Simulation summary

## CoPd8(301) in I4/mmm
r2SCAN meta-GGA results
E_vac − EF: 5.08 eV